Calculated properties

At the phonons alone in PBEsol, at 300 K level, L10 CdPd shows a 300 K mean free path of conduction electrons of 38.4 nm.
At the phonons alone in r²SCAN, at 300 K level, A15 IrV$_3$ shows a 300 K mean free path of conduction electrons of 8.4 nm.
According to phonons alone in r²SCAN, at 300 K, tetragonal As$_2$Pa (P4/nmm) has a 300 K mean free path of conduction electrons of 6.2 nm.
According to phonons alone in PBEsol, at 300 K, cubic H$_3$Sc$_2$ (Pn-3m) has a 300 K mean free path of conduction electrons of 5.1 nm.
At the phonons alone in PBEsol, at 300 K level, La2CI (P63/mmc) shows a 300 K mean free path of conduction electrons of 5.3 nm.
At the phonons alone in r²SCAN, at 300 K level, MgPd (P4/mmm) shows a 300 K mean free path of conduction electrons of 29.4 nm.
According to phonons alone in PBEsol, at 300 K, cubic Laves phase Al$_2$Ca has a 300 K mean free path of conduction electrons of 11.3 nm.
According to phonons alone in r²SCAN, at 300 K, hexagonal CoSn$_2$Zr$_6$ (P-62m) has a 300 K mean free path of conduction electrons of 2.2 nm.
According to phonons alone in PBEsol, at 300 K, trigonal C$_3$Mg$_2$O$_3$Ti$_4$ (P-3m1) has a 300 K mean free path of conduction electrons of 11.6 nm.
According to phonons alone in PBEsol, at 300 K, rhombohedral Al$_5$HLi$_2$ (R-3m) has a 300 K mean free path of conduction electrons of 13.1 nm.
According to phonons alone in PBEsol, at 300 K, orthorhombic P$_2$SeY$_3$ (Immm) has a 300 K mean free path of conduction electrons of 14.0 nm.
According to phonons alone in PBEsol, at 300 K, hexagonal Ni$_2$SbZr (P6$_3$/mmc) has a 300 K mean free path of conduction electrons of 4.3 nm.